DFT results

| Crystal | Symmetry | System | Functional | Remark | Result | measured |
|---|---|---|---|---|---|---|
| Ti6Ga2C | P4/mmm | - | PET-MAD-S 1.6 (machine-learned potential) | - | lowest optical phonon at the zone centre (negative if imaginary) 125.9 cm⁻¹ | - |
| Zr2Se | P-3m1 | - | DFT (LDA) | - | lowest optical phonon at the zone centre (negative if imaginary) 132.4 cm⁻¹ | - |
| paramontroseite VO2 | Pnma | (001) in-plane biaxial strain of +2% | MACE-MPA-0 (machine-learned potential) | doubtful: it relaxed to a cell whose proportions differ from the given one's by over 8% | lowest optical phonon at the zone centre (negative if imaginary) 68.90 cm⁻¹ | - |
| ZnS | P3m1 | +2% biaxial (11-20) strain at constant perpendicular cell length | DFT-r2SCAN | - | lowest optical phonon at the zone centre (negative if imaginary) 27.93 cm⁻¹; mean electronic relative permittivity 5.428; long-wavelength refractive index (mean over directions) 2.330 | unstrained ZnS (sphalerite, F-43m): refractive index 2.368 (visible); unstrained ZnS (zincblende, F-43m): electronic permittivity 5.14 |
| NaAlSbH | P6_3mc | lattice fixed to that of NaAlAsH | PET-OMat-S (machine-learned potential) | - | lowest optical phonon at the zone centre (negative if imaginary) 61.70 cm⁻¹ | - |
| ZrGeO4 | I4_1md | - | DFT-r2SCAN | - | lowest optical phonon at the zone centre (negative if imaginary) 36.68 cm⁻¹ | - |
| NaAgF2 | P6_3/mmc | - | DFT-PBEsol | - | lowest optical phonon at the zone centre (negative if imaginary) 43.69 cm⁻¹; mean electronic relative permittivity 2.940; long-wavelength refractive index (mean over directions) 1.714; birefringence (extraordinary less ordinary index) -0.092 | - |
| KNaAsH | P3m1 | on the lattice of KNaPH | DFT-r2SCAN | - | lowest optical phonon at the zone centre (negative if imaginary) 66.43 cm⁻¹; mean electronic relative permittivity 4.606; long-wavelength refractive index (mean over directions) 2.146 | - |